Calculated properties

crystal	symmetry	functional	result
PtMg11Y	C2/m	DFT-r2SCAN	CIELAB lightness 87; CIELAB a* (+ red, − green) 1; colour coordinate b* -2; chroma (C*ab) 2
Li2ScPaTe4	P2/m	r2SCAN+rVV10	EFG tensor eigenvalue Vzz for Sc -0.54 ×10²¹ V/m²; EFG asymmetry parameter η at the Sc site 0.65; Sc quadrupolar coupling constant CQ (absolute value) 2.85 MHz; highest nuclear quadrupole resonance frequency of scandium 0.584 MHz
C11H16Cl4	P21	r2SCAN+rVV10	mean atomic volume 10.2 A^3/atom
MoO3Cl	P1	r2SCAN+rVV10	mean atomic volume 17.6 A^3/atom
TlCrS2O8	C2/m	r2SCAN+U shifted to the HSE06 gap	589 nm index of refraction with vibration direction approximately normal to (100) 1.74; b-axis refractive index at 589 nm 1.76; n (λ = 589 nm, E at 8° to c) 1.77
SnZrSeS3	Pmn21	r2SCAN+rVV10	stiffness matrix element C44 7.3 GPa; stiffness matrix element C55 8.9 GPa; stiffness matrix element C66 36.5 GPa
SnBiKCl6	P42nm	r2SCAN+rVV10	energy above the hull (EAH) 65 meV/atom; cohesive energy 3.08 eV atom⁻¹; volumetric mass density 3.31 g/cm3; SOC-corrected formation energy -1.378 eV atom⁻¹
Al11RuCa	C2/m	DFT-r2SCAN	energy width ΔE of the hyperbolic window 0.00 eV; mean imaginary dielectric constant ε₂ due to interband transitions at wavelengths of 800 to 2500 nm 68
Al3RhCa2	R-3m	DFT-r2SCAN	theoretical band-gap energy 0.00 eV
Sc6InP2Se3	C2/m	DFT-r2SCAN	reflectance at 450 nm 31 %; reflectance at 550 nm 35 %; reflectance at 633 nm 40 %; reflectance at 650 nm 41 %
AuIr4Y5	P4/mmm	DFT-r2SCAN	worst-axis ρ0λ 21.1 ×10⁻¹⁶ Ω m²
C14H4N4O2S2	P21/c	r2SCAN + SOC	VB spin splitting 0.00 meV; coefficient α of the SOC-induced valence-band spin splitting 0.00 eV Å; SOC-induced conduction-band spin splitting 0.00 meV; coefficient α of the linear-in-k spin splitting in the conduction band 0.00 eV Å